compound & case & functional & remark & harmonic wavenumber [cm-1] \\
\hline
α-cristobalite SiO$_{2}$(101) slab bearing 4.9 single silanols (≡Si-OH) per square nanometer of surface & band of the bend of OH bonded to Ru (one mode per cell) at the reacting site after the step O-Ru(C5H5)* + H2O → O-Ru(OH)* + CpH (earlier: RuCp2 binds at O-H and loses Cp as CpH), 1.6 nm² cell & DFT-PBEsol & such values missed their lab check in r2SCAN+rVV10; the product may have lower forms & 853 \\